## BaGeO2S (space group Cmcm)
DFT-r2SCAN results
electron effective mass m*: 0.48 m_0

## cubic SnSrCs$_{2}$Cl$_{6}$ (space group Fm-3m)
r2SCAN+rVV10 results
electron effective mass m*: 0.72 m_0

## tetragonal Y$_{2}$Ba$_{3}$O$_{5}$Cl$_{2}$ (space group I4/mmm)
DFT-r2SCAN results
electron effective mass m*: 0.64 m_0

## tetragonal BiRaKO$_{4}$ (space group I4mm)
DFT-r2SCAN results
electron effective mass m*: 0.67 m_0

## monoclinic AuRb$_{3}$HCl (space group P2$_{1}$/m)
r2SCAN+rVV10 results
electron effective mass m*: 0.65 m_0

## CsYTiS4 (space group P21/m)
r2SCAN+rVV10 results
electron effective mass m*: 2.60 m_0

## Ca2TaWO6 (space group R3)
r2SCAN+U results
electron effective mass m*: 1.80 m_0

## monoclinic V$_{2}$MgCl$_{6}$ (space group C2/m)
r2SCAN+U+rVV10 results
electron effective mass m*: 4.20 m_0

## tetragonal Cu₆NbS₈Ta (space group P4̄m2, no. 115)
DFT-r2SCAN results
electron effective mass m*: 1.40 m_0

## monoclinic PuAcO$_{5}$H (space group C2/c)
DFT-r2SCAN results
electron effective mass m*: 7.70 m_0

## monoclinic P$_{2}$Se (space group C2/m)
r2SCAN+rVV10 results
electron effective mass m*: 0.71 m_0

## C36H36Fe2O2S2Sn (space group P1)
r2SCAN+rVV10 results
electron effective mass m*: 15.00 m_0

## SiO2 (space group C222)
DFT-r2SCAN results
electron effective mass m*: 0.63 m_0
experiment: SiO2 (amorphous): electron mass = 0.5 m_e (film, tunnelling effective mass, thermally grown thin oxide, Fowler-Nordheim tunnelling)

## M-ytterbium tantalate
DFT-r2SCAN results
electron effective mass m*: 37.00 m_0

## Tl3Pu3HfS8 (space group R-3m)
r2SCAN+rVV10 results
electron effective mass m*: 8.40 m_0

## 2H-molybdenum diselenide
r2SCAN+rVV10 results
electron effective mass m*: 0.70 m_0
experiment: MoSe2 (P63/mmc): electron mass = 0.8 m_e (monolayer)

## orthorhombic RbLiMgB$_{4}$H$_{16}$ (space group Aea2)
DFT-r2SCAN results
electron effective mass m*: 1.10 m_0

## monoclinic SnNiF$_{6}$ (space group C2/m)
r2SCAN+U results
electron effective mass m*: 0.60 m_0

## cubic CuNaCs$_{2}$Cl$_{6}$ (space group Fm-3m)
r2SCAN+rVV10 results
electron effective mass m*: 1.60 m_0

## C12H9ClN2O4 (space group P-1)
r2SCAN+rVV10 results
electron effective mass m*: 4.70 m_0

## rhombohedral SrSiF (space group R-3m)
DFT-r2SCAN results
electron effective mass m*: 0.33 m_0

## SrV(PO4)2 (space group P-1)
r2SCAN+U results
electron effective mass m*: 45.00 m_0

## cubic Ba$_{3}$AsCl$_{3}$ (space group Pm-3m)
r2SCAN+rVV10 results
electron effective mass m*: 0.52 m_0

## orthorhombic C$_{4}$H$_{7}$N$_{2}$O$_{3}$PZn (space group P2$_{1}$2$_{1}$2$_{1}$)
r2SCAN+rVV10 results
electron effective mass m*: 5.10 m_0